Calculated properties

Within LC-ωPBE, BaGa2Se4 (No. 66) is found to have a calculated band gap of 7.52 eV.